First-principles data

Compound	Case	Method	Remark	Result
α-cristobalite SiO2(101) with 4.9 single silanols per nm²	band of the bend of OH bonded to Si (the higher in wavenumber of 2 such; one mode per cell) at the reacting site before the step O-Ru(C5H5)* + H2O + H2O → O-Ru(OH)* + CpH + H2O (earlier: RuCp2 binds at O-H and loses Cp as CpH), 1.6 nm² cell	r2SCAN+rVV10	such values missed their lab check in r2SCAN+rVV10	harmonic vibrational frequency 1047 cm^-1
the reaction NH3* → NH2* + H* on η2-CuAl(001)	-	non-spin-polarized r2SCAN+rVV10//rev-vdW-DF2 in VASP	the same calculation in rev-vdW-DF2 missed its lab check; these minima needn't be the lowest	forward barrier height from the neighboring reactant-side minimum to the saddle point 1.187 eV; E_a,rev from the local minimum directly following the TS 0.750 eV
a single Cu adatom on Ge(100)-(2×1), with one H on each dimer atom	-	DFT (PBEsol)	the same calculation in r2SCAN+rVV10 missed its lab check on metal adatoms; the adatom is metastable, as it's lower once it enters or rearranges the surface	E_ads (vs. isolated atom, negative = bound) -2.050 eV
gallium mononitride	P on the N site complexed with F in an interstitial position, spin-polarized, total moment 1 μB at charge state 0 and 0 μB at charge state -1	HISS + one-dimensional multiphonon theory with HSE06 coupling	one charge is never the lowest (negative U); such values missed their lab check badly, and real capture can be far faster	electron-capture cross section of the 0 charge state at 300 K, direct multiphonon process 3.3e-20 cm²; direct MPE hole capture cross section at 300 K (initial charge -1) 6.8e-15 cm²